Simulation summary

1. SiO$_2$ (amorphous, dried, strained and exposed Si, free OH: 1.4/nm²), O atom (in CHO2; bonded to C; accepting an H bond from O) of reacted HCOOH (split into CHO2 (on Si) and H (on O)), surface concentration Γ = 0.69 nm⁻²: PBEsol ΔSCF on r2SCAN+rVV10 geometries (remark: its lab check passed, but had no case like this; one small patch, and a learned potential made the glass; the surface is metastable, as it has a lower form; other products may be lower) O 1s core ionization energy (relative to the vacuum level of the surface with no adsorbate, calibrated using one experimental peak) 538.81 eV, O 1s BE shift from the substrate signal 0.64 eV
2. clean monoclinic HfO$_2$($\bar{1}$11) surface, surface O atom (bonded to 2 Hf, and to Si of the adsorbate; 0.1 Å above the adsorbate-free surface's top heavy atom) beside reacted Si2H6 (split into SiH3 (on O) and SiH3 (on Hf)), surface concentration Γ = 0.76 nm⁻²: PBEsol ΔSCF on r2SCAN+rVV10 geometries (remark: its lab check passed, but had no case like this; other products may be lower) O 1s core ionization energy (relative to the vacuum level of the surface with no adsorbate, calibrated using one experimental peak) 536.71 eV, O 1s BE shift from the substrate signal 1.06 eV
3. bare α-Al2O3(0001), O atom (bonded to H and C, and to Al of the surface; donating an H bond to O) of intact adsorbed acetylacetone (enol), coverage 0.73 per nm²: r2SCAN ΔSCF on r2SCAN+rVV10 geometries (remark: at best metastable, as a reacted form is lower) O 1s core ionization energy (relative to the vacuum level of the surface with no adsorbate, calibrated using one experimental peak) 540.25 eV, O 1s BE shift from the substrate signal 4.91 eV, O 1s CLS in the initial-state approximation, relative to the substrate peak 4.42 eV, final-state (screening) contribution to the O 1s binding energy shift from the substrate line 0.49 eV